compound  system  method  remark  result
isolated neutral Sb–Os atom pair  for the lowest state found, signed by the polarity of the osmium end  scalar-relativistic r2SCAN  -  μ at 0.9 Å separation -2.05 D; μ at 1 Å separation -1.39 D; μ at 1.1 Å separation -0.96 D; μ at 1.2 Å separation -0.71 D; μ at 1.3 Å separation -1.93 D; μ at 1.4 Å separation -1.51 D
isolated neutral Co–Ru atom pair  for the lowest state found, signed by the polarity of the ruthenium end  scalar-relativistic r2SCAN  -  μ at 0.3 Å separation -0.73 D; μ at 0.35 Å separation 1.26 D; μ at 0.4 Å separation 1.48 D; μ at 0.45 Å separation 1.58 D; μ at 0.5 Å separation 2.37 D; μ at 0.6 Å separation 1.34 D
gaseous InH2(OH)  name: dihydrido(hydroxo)indium  ωB97M-V without VV10//ωB97X-D3(BJ)  -  magnitude of the dipole moment 1.91 D
gaseous Ti(NMe2)(OH)3  -  PBE0-D3(BJ)  -  magnitude of the dipole moment 1.40 D; energy of the highest-lying occupied molecular orbital -6.50 eV; calculated HOMO-LUMO energy gap 5.59 eV; zero point energy 316.4 kJ mol⁻¹; S⦵(298 K) 442 J/(mol K); harmonic frequency of the strongest IR band 3951 cm^-1
gaseous Rh(C2H5)ClI(CO)  -  ωB97X-D3(BJ)  -  permanent electric dipole moment (μ) 2.72 D
an isolated pair of neutral Na and K atoms  lowest electronic state found, positive if the K end is positive  scalar-relativistic r2SCAN  -  μ at 0.125 Å separation 4.33 D; μ at 0.15 Å separation 4.28 D; μ at 0.2 Å separation 4.35 D; μ at 0.25 Å separation 4.25 D; μ at 0.3 Å separation 1.40 D; μ at 0.35 Å separation 0.25 D
gaseous c-C5HF7  name: 1,3,3,4,4,5,5-heptafluorocyclopentene  ωB97M-V without VV10//ωB97X-D3(BJ)  -  magnitude of the dipole moment 2.35 D; isotropic static electronic polarizability 9.30 Å³
gaseous MoO(OSi(OSiH3)3)F3  -  ωB97X-D3(BJ)  -  permanent electric dipole moment (μ) 2.33 D
gaseous TiBr4  from the crystal with space group Pa-3, 8 formula units per primitive cell  rev-vdW-DF2  -  net dipole moment 0.00 D; lowest harmonic frequency 68 cm^-1; average Ti-Br bond distance 2.331 Å
an isolated pair of neutral N and Sc atoms  lowest electronic state found, positive if the Sc end is positive  scalar-relativistic r2SCAN  the basis may hold a barely bound electron too tightly  μ at 0.5 Å separation -1.04 D
gaseous CuCl(PMe3)  -  PBE0-D3(BJ)  -  magnitude of the dipole moment 8.98 D; energy of the highest-lying occupied molecular orbital -6.77 eV; calculated HOMO-LUMO energy gap 6.15 eV; zero point energy 304.3 kJ mol⁻¹; S⦵(298 K) 403 J/(mol K); harmonic frequency of the strongest IR band 978 cm^-1
isolated neutral N–Rb atom pair  for the lowest state found, signed by the polarity of the rubidium end  scalar-relativistic r2SCAN  -  μ at 1.6 Å separation 5.57 D; μ at 1.8 Å separation 5.07 D; μ at 2 Å separation 6.35 D; μ at 2.2 Å separation 7.51 D
isolated neutral Ti–Sn atom pair  for the lowest state found, signed by the polarity of the tin end  scalar-relativistic r2SCAN  -  μ at 1.2 Å separation -6.01 D; μ at 1.3 Å separation -5.58 D; μ at 1.4 Å separation -2.82 D; μ at 1.5 Å separation -2.69 D; μ at 1.6 Å separation -2.36 D; μ at 1.8 Å separation -1.90 D
gaseous NHtBu  name: tert-butylaminyl radical  ωB97M-V without VV10//ωB97X-D3(BJ)  -  magnitude of the dipole moment 1.94 D
gaseous AlMe3(OMe2)  name: (dimethyl ether)trimethylaluminium  ωB97M-V without VV10//ωB97X-D3(BJ)  -  magnitude of the dipole moment 4.60 D
gaseous [Mo(OH)4]2  -  PBE0-D3(BJ)  a ground state's spin is unsure  magnitude of the dipole moment 0.03 D; energy of the highest-lying occupied molecular orbital -5.84 eV; calculated HOMO-LUMO energy gap 4.19 eV; zero point energy 291.8 kJ mol⁻¹; S⦵(298 K) 545 J/(mol K); harmonic frequency of the strongest IR band 581 cm^-1
isolated neutral Sr–Zr atom pair  for the lowest state found, signed by the polarity of the zirconium end  scalar-relativistic r2SCAN  -  μ at 0.7 Å separation -0.97 D; μ at 0.8 Å separation -0.97 D; μ at 0.9 Å separation -0.50 D; μ at 1 Å separation -0.20 D; μ at 1.1 Å separation -0.48 D; μ at 1.2 Å separation -0.15 D
gaseous Al(N(CH3)2)2Br  -  PBE0-D3(BJ)  -  μD 2.15 D; highest occupied molecular orbital (HOMO) level -6.24 eV; calculated HOMO–LUMO energy gap 5.72 eV; zero-point vibration energy 436.8 kJ mol⁻¹; standard absolute entropy, 298 K 451 J/(mol K)
an isolated pair of neutral N and K atoms  lowest electronic state found, positive if the K end is positive  scalar-relativistic r2SCAN  -  μ at 1.4 Å separation 5.04 D; μ at 1.5 Å separation 5.39 D; μ at 1.6 Å separation 5.72 D; μ at 1.8 Å separation 5.93 D; μ at 2 Å separation 7.02 D; μ at 2.2 Å separation 8.04 D
gaseous MoO2Cl2(thf)  thf: tetrahydrofuran  PBE0-D3(BJ)  -  magnitude of the dipole moment 5.38 D; energy of the highest-lying occupied molecular orbital -8.67 eV; calculated HOMO-LUMO energy gap 5.77 eV; zero point energy 338.4 kJ mol⁻¹; S⦵(298 K) 472 J/(mol K); harmonic frequency of the strongest IR band 1020 cm^-1
an isolated pair of neutral Li and As atoms  lowest electronic state found, positive if the As end is positive  scalar-relativistic r2SCAN  -  μ at 0.8 Å separation -1.40 D; μ at 0.9 Å separation -1.42 D; μ at 1 Å separation -1.46 D; μ at 1.1 Å separation -1.55 D; μ at 1.2 Å separation -1.68 D; μ at 1.3 Å separation -1.88 D
isolated neutral Y–Mo atom pair  for the lowest state found, signed by the polarity of the molybdenum end  scalar-relativistic r2SCAN  -  μ at 2.2 Å separation -1.91 D
gaseous In(C6H14PSe2)3 (C6H14PSe2 has SMILES CC(C)P(=[Se])([Se-])C(C)C)  from the crystal with space group P21/c, 4 formula units per primitive cell, hypothetical packing copied from the Ga analogue  rev-vdW-DF2  -  net dipole moment 0.08 D; average In-Se bond distance 2.788 Å
gaseous AlMe2(O2CH)  name: (formato)dimethylaluminium  ωB97M-V without VV10//ωB97X-D3(BJ)  -  magnitude of the dipole moment 1.16 D
an isolated pair of neutral Hg and Tl atoms  lowest electronic state found, positive if the Tl end is positive  scalar-relativistic r2SCAN  -  μ at 1.6 Å separation 0.17 D; μ at 1.8 Å separation 0.11 D; μ at 2 Å separation 0.09 D; μ at 2.2 Å separation 0.10 D; μ at 2.4 Å separation 0.12 D; μ at 2.6 Å separation 0.13 D
isolated neutral Zn–Ge atom pair  for the lowest state found, signed by the polarity of the germanium end  scalar-relativistic r2SCAN  -  μ at 0.25 Å separation 0.13 D; μ at 0.3 Å separation 0.11 D; μ at 0.35 Å separation 0.34 D; μ at 0.4 Å separation 0.45 D; μ at 0.45 Å separation 0.54 D; μ at 0.5 Å separation 2.45 D
an isolated pair of neutral Ni and Sb atoms  lowest electronic state found, positive if the Sb end is positive  scalar-relativistic r2SCAN  -  μ at 0.7 Å separation -0.70 D; μ at 0.8 Å separation -1.43 D; μ at 0.9 Å separation -1.14 D; μ at 1 Å separation -1.10 D; μ at 1.1 Å separation -1.21 D; μ at 1.2 Å separation 0.85 D
gaseous FeOCl  name: chlorooxoiron  ωB97M-V without VV10//ωB97X-D3(BJ)  a ground state's spin is unsure  magnitude of the dipole moment 0.46 D
gaseous WHF4  name: tetrafluorohydridotungsten  ωB97M-V without VV10//ωB97X-D3(BJ)  -  magnitude of the dipole moment 0.24 D
an isolated pair of neutral V and Re atoms  lowest electronic state found, positive if the Re end is positive  scalar-relativistic r2SCAN  -  μ at 1.3 Å separation -2.96 D; μ at 1.4 Å separation -2.85 D; μ at 1.5 Å separation -2.76 D; μ at 1.6 Å separation -2.71 D; μ at 1.8 Å separation -2.49 D
gaseous NbF2Cl2  name: dichlorodifluoroniobium  ωB97M-V without VV10//ωB97X-D3(BJ)  -  magnitude of the dipole moment 1.08 D
gaseous CF2Cl2  name: dichlorodifluoromethane  ωB97M-V without VV10//ωB97X-D3(BJ)  -  magnitude of the dipole moment 0.54 D; isotropic static electronic polarizability 6.64 Å³